DFT results

- YGaI4 in C2/m, no. 12: rev-vdW-DF2 calculated Eg (direct) 1.197 eV